At the DFT (LDA) level, tetragonal (P42/nmc) ZrO2 doped with 12.5 at.% Ce (cation basis) (clamped to the polar phase's (111) plane at -2% biaxial strain, in its own lowest orientation, one quasi-random Zr28Ce4O64 cell) (remark: the same calculation in r2SCAN+rVV10 missed its lab check) shows a mean static permittivity (at fixed strain) of 36.7, a static permittivity normal to the film (at fixed strain, with its fourfold axis at about 55° to the film's normal) of 44.5, a lowest principal static permittivity (at fixed strain) of 24.0, a middle principal static permittivity (at fixed strain) of 34.1 and a highest principal static permittivity (at fixed strain) of 51.9.

At the r²SCAN+rVV10 level, polar orthorhombic Hf0.5Zr0.5O2 (space group 29) with cation-site Y at 12.5% and compensating O vacancies on 3.12% of the O sublattice ((111) film at +2% biaxial strain, one quasi-random Hf14Zr14Y4O62 cell) (remark: not checked against measurements; the polar phase is strongly distorted; linear only in small fields) shows a mean static permittivity (at fixed strain) of 30.7, a static permittivity normal to the film (at fixed strain) of 27.8, a static permittivity along the long axis a (at fixed strain) of 23.8, a static permittivity along b (at fixed strain) of 28.2 and a static permittivity along the polar axis c (at fixed strain) of 40.0.

At the hybrid DFT (HSE06) level, tetragonal (P42/nmc) HfO2 with Y on 18.8% of the cation sites and compensating vacancies on 4.69% of the O sites (stress-free, one quasi-random Hf26Y6O61 cell) (remark: the same calculation in r2SCAN+rVV10 missed its lab check; the tetragonal cell is distorted, and is tetragonal only on average; linear only in small fields; nearer to cubic than to tetragonal) shows a mean static permittivity (at fixed strain) of 28.3, a lowest principal static permittivity (at fixed strain) of 24.6, a middle principal static permittivity (at fixed strain) of 25.6 and a highest principal static permittivity (at fixed strain) of 34.7.

According to DFT (PBEsol), a (110) superlattice of rutile TiO2 and SiO2 (2 and 2 cation planes in turn, stress-free, space group Pma2, the ideal rutile cell's axes a ≤ b, single domain at 0 K and fixed strain) (remark: the same calculation in r2SCAN+rVV10 missed its lab check; functionals disagree on whether it's polar; the cell is polar, so this may be a frozen ferroelectric's response; undoped rutile TiO2 comes out much too soft) has a mean static permittivity of 55.1, a static permittivity normal to the layers of 24.4, a static permittivity along a of 33.8, a static permittivity along b of 33.8 and a static permittivity along c of 97.6.